Computed values

formula	space group	functional	net spin moment [Bohr magnetons per atom]
tetragonal YOBr	P4/nmm	r2SCAN meta-GGA	0.00
rhombohedral Mo₆Be₂C₇	R3̄m	r2SCAN meta-GGA	0.00
monoclinic LiAl(CN₂)₂	C2/m	r2SCAN meta-GGA	0.00
trigonal BaGaGeH	P3m1	r2SCAN meta-GGA	0.00
triclinic KMo₂SbO₈	P1̄	r2SCAN meta-GGA	0.00
hexagonal In₄TaMoS₄	P6̄m2	rev-vdW-DF2	0.00
hexagonal Li₂BaCu	P6̄m2	r2SCAN meta-GGA	0.03
monoclinic Cs₂Mo₂O₇	P2₁/c	r2SCAN+rVV10	0.00